Computed values

PdRh6Ru [P4/mmm] by r²SCAN => mean Bader basin volume (Ru) 13.3 Å³, mean Bader basin volume (Rh) 13.9 Å³, mean Bader basin volume (Pd) 14.1 Å³
Mg2V3O8 [C2/m] by r2SCAN+U => mean Bader basin volume (Mg) 5.2 Å³, mean Bader basin volume (V) 6.8 Å³, mean Bader basin volume (O) 13.3 Å³
GaRu2La2 [Cmce] by r²SCAN => mean Bader basin volume (La) 22.6 Å³, mean Bader basin volume (Ru) 23.1 Å³, mean Bader basin volume (Ga) 18.5 Å³
SrAlO4B [Pccn] by r²SCAN => mean Bader basin volume (Sr) 17.7 Å³, mean Bader basin volume (Al) 3.6 Å³, mean Bader basin volume (B) 1.5 Å³, mean Bader basin volume (O) 17.0 Å³
Ti2CaSb2O [P4/mmm] by r²SCAN => mean Bader basin volume (Ca) 15.8 Å³, mean Bader basin volume (Ti) 10.7 Å³, mean Bader basin volume (Sb) 38.9 Å³, mean Bader basin volume (O) 12.6 Å³
Zn3AgCuLa [P-6m2] by r²SCAN => mean Bader basin volume (La) 22.6 Å³, mean Bader basin volume (Cu) 15.7 Å³, mean Bader basin volume (Ag) 19.5 Å³, mean Bader basin volume (Zn) 16.8 Å³
MgSrBaSi2O7 [P21] by r²SCAN => mean Bader basin volume (Ba) 24.3 Å³, mean Bader basin volume (Sr) 17.2 Å³, mean Bader basin volume (Mg) 5.2 Å³, mean Bader basin volume (Si) 2.9 Å³, mean Bader basin volume (O) 17.4 Å³
RuSrSi2 [P21/m] by r²SCAN => mean Bader basin volume (Sr) 17.7 Å³, mean Bader basin volume (Ru) 21.6 Å³, mean Bader basin volume (Si) 18.9 Å³
Li4Ag3CaF12 [Im-3] by r²SCAN => mean Bader basin volume (Li) 2.7 Å³, mean Bader basin volume (Ag) 15.0 Å³, mean Bader basin volume (Ca) 11.7 Å³, mean Bader basin volume (F) 12.2 Å³
ZrCuNaSe3 [Pnma] by r²SCAN => mean Bader basin volume (Na) 9.9 Å³, mean Bader basin volume (Cu) 13.5 Å³, mean Bader basin volume (Zr) 13.4 Å³, mean Bader basin volume (Se) 32.8 Å³
ferrous chloride [C2/m] by r2SCAN+U+rVV10 => mean Bader basin volume (Fe) 10.7 Å³, mean Bader basin volume (Cl) 27.0 Å³
Y4Mg3Fe [P4/mmm] by r²SCAN => mean Bader basin volume (Y) 22.0 Å³, mean Bader basin volume (Mg) 29.4 Å³, mean Bader basin volume (Fe) 32.3 Å³
Fe14TiGe [Cmmm] by r²SCAN => mean Bader basin volume (Ti) 9.4 Å³, mean Bader basin volume (Fe) 12.0 Å³, mean Bader basin volume (Ge) 15.4 Å³
C13H17BCl2N2 [Cc] by r2SCAN+rVV10 => mean Bader basin volume (C) 10.2 Å³, mean Bader basin volume (H) 6.4 Å³, mean Bader basin volume (B) 2.5 Å³, mean Bader basin volume (N) 11.1 Å³, mean Bader basin volume (Cl) 31.2 Å³
In4Y2CaSr [R-3m] by r²SCAN => mean Bader basin volume (Sr) 19.6 Å³, mean Bader basin volume (Ca) 15.1 Å³, mean Bader basin volume (Y) 19.9 Å³, mean Bader basin volume (In) 38.3 Å³
MgK2HF3 [Immm] by r²SCAN => mean Bader basin volume (K) 18.9 Å³, mean Bader basin volume (Mg) 4.8 Å³, mean Bader basin volume (H) 11.6 Å³, mean Bader basin volume (F) 15.9 Å³